First-principles data

| Compound | Case | Method | Remark | Nearest surface Si distance from adsorbate Cl [angstrom] |
|---|---|---|---|---|
| Cl* on P-precovered (6.2 nm⁻²) Ru/Si-terminated CsCl-type RuSi(110) | slab cell with a surface area of 0.97 nm² | rev-vdW-DF2 | the surface itself rearranges | 2.14 |
| Cl adatom on O-precovered, Si-terminated Mo$_{3}$Si(110) (11.8 O/nm²) | slab cell with a surface area of 1.35 nm² | rev-vdW-DF2 | the surface itself rearranges; the layer has a lower arrangement that the search missed | 2.03 |